Calculated properties

Formula; System; Method; Remark; Initial-state O 1s binding-energy shift (relative to its element's mean in the defect-free film) [eV]; Initial-state O 1s binding-energy shift (relative to the same atom without the defect) [eV]
amorphous InGaZnO4 generated with a cooling rate of 3 K/ps; "O atom (bonded to 2 In and 2 Ga; 3.97 Å from the defect) at an O vacancy (charge +2; the missing O was bonded to 2 In and 1 Ga; nearest metals In at 2.5 Å, In at 2.6 Å, Ga at 2.6 Å, Ga at 3.2 Å and Zn at 3.2 Å)"; r²SCAN; "not checked against measurements; a learned potential made the glass; without the cell's charged background, about 0.2 eV higher per unit of positive charge; with the core hole its sign may differ"; 0.56; 0.34